First-principles data

monoclinic Pb6 S2 Se5 Sn2 Te1 (Pm, monoclinic) by DFT (PBEsol) -> energy of mixing from Sn2Pb6Se5Te3 and Sn2Pb6Se5S3 in the Pm structure 13.14 meV/atom